Simulation summary

When a neutral oxygen vacancy (V$_\text{O}$) (next to 1 La and 3 Y) in CLaN$_2$O$_2$Y (space group P3m1) (pure-element reservoirs, 28-atom supercell) is calculated with PBEsol, the defect formation energy is 6.52 eV. We ran RPA@r2SCAN on Zr2SeS (space group Pc) and found that its energy of formation is -1.69 eV/atom.